Simulation summary

GGA-PBEsol predicts that TaNi2Mo8 [C2/m] has a bulk modulus of 255 GPa.
PET-OMAD-S+D3(BJ) (machine-learned potential) gives Ba4PTe2Br [I4/mmm, no. 139] a bulk modulus of 33 GPa.